Calculated properties

PBEsol on HSE06 bands + spin-orbit coupling gives tetragonal germanium disulfide (space group P4$_{2}$/nmc, #137) (strained +1.2% in shear between [100] and [001]) a direction-averaged μ$_{e}$ at 300 K of 293.2 cm2/V·s and a μ$_{p}$ at 300 K (isotropic average) of 10.03 cm2/V·s.